amorphous form of InGaZnO4, O atom (bonded to 1 In, 1 Ga and 2 Zn; to 1 In, 1 Ga and 1 Zn without the defect; 3.75 Å from the defect) at interstitial H (charge +1; as a hydroxyl; nearest metals Zn at 2.2 Å, Zn at 2.4 Å, In at 2.5 Å, Ga at 2.7 Å and Ga at 2.8 Å) by r2SCAN meta-GGA (remark: such values missed their lab check; a learned potential made the glass) -> ¹⁷O C_Q -2.91 MHz, quadrupole asymmetry parameter η 0.38